DFT results

wurtzite GaN, nearest-neighbor B_Ga–Be_i pair, charge +2, Cs symmetry
functional: DFT (r2SCAN)
shortest B–N bond length at the defect: 1.458 Å
shortest Be–N bond length at the defect: 1.640 Å
total spin magnetic moment: 0 Bohr magnetons